First-principles data

Calculations on V2Co4Ni3 [C2/m] with r2SCAN meta-GGA yield a slope of ln(magnetic moment) vs. ln(volume) of 1.79 and a bulk modulus −V(∂P/∂V) of 198 GPa.